HSE06 hybrid DFT gives AgLi4Br5 (R3m, #160) a calculated band gap of 3.83 eV.
DFT-LDA gives InGeSb (P2_13, #198) a calculated band gap of 0.00 eV.